Computed values

HISS + one-dimensional multiphonon theory with HSE06 coupling run on α-Al2O3 (R-3c), Hg on Al's site, net spin 1 μB at charge -2 and 0 μB at charge -3 (remark: such values missed their lab check badly, and real capture can be far faster) finished: electron capture cross-section σn at 300 K via direct multiphonon emission, defect charge q = -2 before capture = 2e-17 cm²
r²SCAN+rVV10 run on isolated Zn(ads) at step B (triangular microfacet) of Ag(111) (remark: this method missed its lab check on barriers; a lower route may have been missed) finished: E_hop for descent over the step (from the upper edge) = 0.191 eV
r2SCAN meta-GGA run on GaAs (F-43m), substitutional Ni on the Ga site at the As core of the Lomer edge dislocation, Burgers vector 1/2⟨110⟩, line along ⟨110⟩, glide plane (001), core structure: 5/7 ring, one defect per 16.0 Å of line (remark: this method missed its lab check in Si; may be much too strong, as the cell's other dislocations add to the shear; includes the potential of a charged line, which depends on the cell; the crystal between the cell's cores is strongly sheared) finished: segregation energy to the dislocation with EF at VBM + 0.24 eV, sign chosen so that positive means attraction = 0.72 eV, segregation energy to the dislocation with EF at VBM + 0.37 eV, sign chosen so that positive means attraction = 0.77 eV
HISS run on zircon-type HfSiO4, Bi on the Hf site (Bi_Hf), net magnetization 1 μB (q = 0), 0 μB (q = -1) (remark: this method missed its lab check) finished: acceptor ionization energy (0/-) = 2.55 eV, (0/-) defect level below the bottom of the conduction band = 5.66 eV
r2SCAN meta-GGA run on 3C-SiC, N interstitial (N_i), 3C polytype, charge 0, C2v symmetry, local vibrational mode: the 3rd highest of 4 finished: harm. freq. = 1036 1/cm, harmonic wavenumber after ¹⁴N → ¹⁵N isotopic substitution at the defect N atom = 1011 1/cm
HSE06 hybrid DFT run on ZrSiO4 (I41/amd), F on the O site (F_O), charge 0, spin 1/2, about Cs symmetry, nucleus: Zr with 7 O at 2.06 to 2.28 Å and 1 F at 2.28 Å, 3.91 Å from the atom with the most spin (remark: this charge is never the stable one) finished: N↑ − N↓ in the atom's Voronoi cell = 0.027 electrons, PAW-sphere s spin population of the atom = 0.003 electrons, d-projected spin magnetization within the atom's PAW sphere = 0.023 electrons
DFT (PBEsol) run on θ-TaN, V_Ta-mediated Au_Ta diffusion, path: the lowest for long-range travel within one plane (remark: a rival form or path lies close; not checked against measurements) finished: ΔP_min, lowest principal value of the transition-state elastic dipole tensor less the orientational average of the ground-state one (P > 0 for expansion) = -4.9 eV, ΔP2 (ΔP1 ≤ ΔP2 ≤ ΔP3), principal values of the saddle-point elastic dipole minus the orientation-averaged ground-state dipole, positive = expansive = -3.2 eV, max. principal value of the migration dipole tensor, transition state minus orientational average of the ground state (> 0 for expansion) = 14.1 eV
HSE06 hybrid DFT run on wurtzite GaN (P63mc), Ge on the Ga site paired with Mn on the Ga site (Ge_Ga–Mn_Ga), charge 0, spin 5/2, about C1 symmetry, nucleus: Ge with 4 N at 1.83 to 1.89 Å, part of the defect, 3.21 Å from the atom with the most spin finished: ⁷³Ge NQCC (eQV_zz/h) = 17.1 MHz, nuclear quadrupole coupling asymmetry η = 0.28, N↑ − N↓ in the atom's Voronoi cell = 0.011 electrons, PAW-sphere s spin population of the atom = 0.002 electrons, p-orbital spin population in the atom's PAW sphere = 0.003 electrons, d-projected spin magnetization within the atom's PAW sphere = 0.002 electrons
HSE06 hybrid DFT run on Si dangling bond (backed by three C) with the Si replaced by N, near the interface of Al2O3 on 4H-SiC(0001), 4H-SiC(0001) Si-face/Al2O3, interface no. 1, 0.9 Å on the semiconductor side (remark: one site in one model) finished: distance from the N atom to its nearest bonded neighbor, C, in the 0 charge state = 1.565 Å
DD-r²SCAN run on monoclinic HfO2 (P21/c), vacancy of Hf next to a vacancy of O, on the O site with 3 Hf neighbours at a mean 2.08 Å, net spin 0 μB at charge 0 and 1 μB at charge -1, in a metastable form at charge 0 (remark: a lower electronic state was found; one charge is never the lowest (negative U); such values missed their lab check) finished: vertical PL energy, conduction band electron captured by the defect at q = 0 = 0.33 eV
r2SCAN meta-GGA run on zinc-blende CdTe (F-43m), P on Te's site next to interstitial H, charge 0, C3v symmetry, local vibrational mode: the 2nd highest of 4, a bend or wag of H across its bond to P, 2-fold degenerate (remark: the structure may be metastable in r2SCAN) finished: harm. freq. = 499 1/cm, harmonic vibrational frequency (64-site supercell, single k-point) = 499 1/cm, harmonic frequency with the defect's H replaced by D = 373 1/cm
r²SCAN+rVV10//rev-vdW-DF2 run on the reaction CHCHCC(O)CH2CH2CC* + O* → CCHCC(O)CH2CH2CC* + OH* on Ir(100) (remark: the same calculation in rev-vdW-DF2 missed its lab check) finished: activation barrier from reactants adsorbed at infinite separation = 1.02 eV
ωB97M-V/SMD//B3LYP-D4 run on the aqueous oxidation of the Ge-H bond of Ge(GeH3)(SiH3)2-H (a cluster model of SiGe) by peracetic acid, 3 further explicit waters, etchant at 1 mol/L, one-step oxidation (remark: this method missed its lab check; B3LYP-D4 and ωB97M-V disagree, so the saddle may be misplaced; probably too high, as this functional overestimates saddles with a long O-O bond; ωB97M-V's barriers for Ge and SiGe are far above those from measured etch rates) finished: ΔE‡_elec(gas) contribution to ΔG‡ (25 °C) = 95.5 kJ mol⁻¹, continuum solvation contribution to the Gibbs energy of activation at 25 °C = -20.1 kJ mol⁻¹, zero-point component ΔE_ZPE of the Gibbs activation energy at 25 °C = -5.3 kJ mol⁻¹, thermal enthalpy contribution to ΔG‡ at 25 °C = 3.8 kJ mol⁻¹, entropic contribution (−TΔS‡) to the Gibbs free energy of activation at 25 °C = 45.6 kJ mol⁻¹
r²SCAN+rVV10 run on hydroxylated (101) face of α-cristobalite SiO2 with 4.9 OH nm⁻² present as single silanols, band of the bend of OH bonded to Hf (mixed with the torsion of OH bonded to Si; one mode per cell) at the reacting site after the step Hf-O-H* + HfCl4 → Hf-O-HfCl3* + HCl (earlier: HfCl4 binds at O-H and loses Cl as HCl, then H2O replaces the grafted group's Cl with OH, releasing HCl (three times)), 1.6 nm² surface cell (remark: not checked against measurements; the product may have lower forms) finished: IR band intensity per simulation cell (electric field along the surface normal) = 11 km/mol
ωB97M-V with measured sublimation enthalpies and rev-vdW-DF2's formation energy of the solid run on reaction 3 Al(N(CH3)2)3(g) + 2 NiCp(NO)(g) + 9/2 H2(g) → Ni2Al3(s) + 2 CpH(g) + 3 HN(CH3)2(g) + 6 CH3NCH2(g) + 2 NH3(g) + 2 H2O(g) (remark: this method missed its lab check) finished: enthalpy change of the reaction at 298 K = -2.75 eV
r²SCAN on HSE06 geometries run on HfZrO4 (Pc), Mg on Hf's site next to W on Hf's site, polar orthorhombic phase, Hf and Zr in alternate (001) planes, charge -1, spin 1/2, about C1 symmetry, nucleus: O with 1 W at 1.92 Å and 2 Zr at 2.11 to 2.19 Å, 1.92 Å from the atom with the most spin (remark: in a test radical the isotropic part was over 25% off the all-electron value) finished: ¹⁷O isotropic hyperfine coupling constant = 0.17 MHz, ¹⁷O anisotropic hfi parameter (A∥ − a)/2 = -4.08 MHz